| compound | functional | valence offset (film less substrate) [eV] | conduction offset (film less substrate) [eV] |
|---|---|---|---|
| P63mc ZnO(10-10) on Pmn21 Ag3AsS4(110) | r²SCAN+rVV10 with HSE06 band edges | -1.02 | -0.0875 |
| Fm-3m ThO2(110) on Pm-3m BaSnO3(110), fit 4 | r²SCAN+rVV10 with HSE06 band edges | -0.128 | 3.32 |
| Cu2ZnGeSe4(001) [I-42m]/Cu2ZnSnS4(001) [I-4] stack, lattice match 2 | r²SCAN+rVV10 with HSE06 band edges | -0.162 | -0.696 |
| Te2O5(001) [P21]/CaMg2Sb2(0001) [P-3m1] stack | r²SCAN+rVV10 with HSE06 band edges | -3.26 | -1.10 |
| BaMg2Sb2(0001) [P-3m1]/SnO2(101) [P42/mnm] stack, lattice match 2 | r²SCAN+rVV10 with HSE06 band edges | 2.80 | 1.11 |
| P63/mmc Li3P(0001) on I41/a CaWO4(001) | r²SCAN+rVV10 with HSE06 band edges | 4.65 | 0.353 |
| ZnSnAs2(110) [I-42d]/BaTiO3(110) [P4mm] stack | r²SCAN+rVV10 with HSE06 band edges | 3.22 | 0.577 |
| AgBr(111) [Fm-3m]/CdS(10-10) [P63mc] stack | r²SCAN+rVV10 with HSE06 band edges | 0.156 | -0.0911 |